## NaBeAs (P4/nmm)
a calculation of effective masses (r²SCAN on HSE06's structure, without spin-orbit coupling) results
hole effective mass in the lightest direction: 0.25 m0
m_h* along the heaviest direction: 3.85 m0
splitting between the top two valence bands at the VBM: 0.00 eV
smallest splitting between the lowest and next conduction bands near the conduction band minimum: 0.22 eV
minimum VB1–VB2 splitting over states near the VBM: 0.00 eV
r2SCAN mean effective mass m* of the heavier carrier type: 0.46 m0

## LiGaO2 (lithium metagallate) (I4_1/amd)
a calculation of effective masses (r²SCAN on HSE06's structure, without spin-orbit coupling) results
hole effective mass in the lightest direction: 1.34 m0
m_h* along the heaviest direction: 4.34 m0
splitting between the top two valence bands at the VBM: 0.03 eV
smallest splitting between the lowest and next conduction bands near the conduction band minimum: 2.49 eV
minimum VB1–VB2 splitting over states near the VBM: 0.00 eV

## Zn2SrO3 (Cmc2_1)
a calculation of effective masses (r²SCAN on HSE06's structure, without spin-orbit coupling) results
hole effective mass in the lightest direction: 1.07 m0
m_h* along the heaviest direction: 8.80 m0
splitting between the top two valence bands at the VBM: 0.12 eV
smallest splitting between the lowest and next conduction bands near the conduction band minimum: 2.68 eV
minimum VB1–VB2 splitting over states near the VBM: 0.04 eV

## CdO (cadmium monoxide) (P4_2/mnm)
a calculation of effective masses (r²SCAN on HSE06's structure, without spin-orbit coupling) results
hole effective mass in the lightest direction: 0.25 m0
m_h* along the heaviest direction: 2.14 m0
splitting between the top two valence bands at the VBM: 0.23 eV
smallest splitting between the lowest and next conduction bands near the conduction band minimum: 4.17 eV
minimum VB1–VB2 splitting over states near the VBM: 0.14 eV
splitting between the spin-up and spin-down conduction band minima: 0.00 eV